Simulation summary

r2SCAN run on L12 GeNi3 finished: crystallographic density Dx = 9.369 g/cc, average nearest-neighbor distance ⟨dNN⟩ = 2.498 Å, lattice constant a = 3.533 Å, average first-shell bond length around the Ni site = 2.498 Å; vs experimental value: a = 3.57 Å (ordered Cu3Au type)
r2SCAN run on rhombohedral ordered Cd0.5Mg0.5Se0.5Te0.5 [R3m] finished: crystallographic density Dx = 4.627 g/cc, average nearest-neighbor distance ⟨dNN⟩ = 2.685 Å, lattice constant a = 4.429 Å, unit-cell parameter c = 21.76 Å, ⟨dNN⟩ (Mg site, 4-fold coordination) = 2.685 Å